Computed values

HSE06 run on Sc8Ru2Al (Cm, No. 8), tungsten replacing scandium (5-fold site), sublattice concentration 1/24 finished: substitution energy = 2.20 eV
OFR2 run on Sr2PdZnAl6 (R-3, No. 148), indium replacing aluminum, sublattice concentration 1/24 (remark: doubtful: it includes the strain energy of another functional's geometry) finished: substitution energy = 0.23 eV
HSE06 run on NaCaCoH6 (F-43m), (110) surface, 9.8 Å film finished: electron affinity = 2.14 eV
rev-vdW-DF2 run on LaTaSi3, (11-20)-oriented film, film thickness ~9 Å, plane indexed on the ordered lattice, Ga replacing the outermost Si atoms finished: density of states within about 0.2 eV of the Fermi level = 0.587 states/eV per atom
r²SCAN run on (110) Mn3Co5Ni2 surface (P4/mmm, No. 123), slab thickness = 3.4 Å (remark: not the ground state) finished: work function = 4.42 eV
r²SCAN+SOC run on ordered PtS0.75Se0.75Te0.5 (Cm, No. 8), nanosheet, 1 layer thick (remark: doubtful) finished: electron affinity = 5.14 eV
r²SCAN+SOC run on (010) FrAgS surface (Cmcm, No. 63), slab thickness = 13.7 Å finished: ionization potential = 3.64 eV
r²SCAN run on Ni2Cu3Al3 (P-62m, No. 189) finished: lattice constant a = 6.493 Å, lattice constant c = 2.697 Å